quartz (silicon dioxide) [P3221, trigonal], carbon–vacancy defect pair (C_Si–Vac_Si), charge -3, spin 1/2, about C1 symmetry, nucleus: Si with 4 O at 1.60 to 1.62 Å, part of the defect, 4.0 Å from the atom with the most spin; hybrid DFT (HSE06) (remark: HSE06, which gave the structure, may spread the hole too far; the isotropic part lacks core polarization); A_iso(²⁹Si): 0.03 MHz; axial spin-dipolar term b of the ²⁹Si A-tensor (A∥ = a_iso + 2b): -0.21 MHz
diamond cubic silicon, manganese on a lattice site (Mn_Si), charge 0, spin 3/2, about C3v symmetry, nucleus: Si with 3 Si at 2.33 to 2.34 Å and 1 Mn at 2.42 Å, 2.42 Å from the atom with the most spin; PBEsol on HSE06 geometries (remark: may be spin-contaminated; the isotropic part lacks core polarization); A_iso(²⁹Si): 16.3 MHz; axial spin-dipolar term b of the ²⁹Si A-tensor (A∥ = a_iso + 2b): -2.55 MHz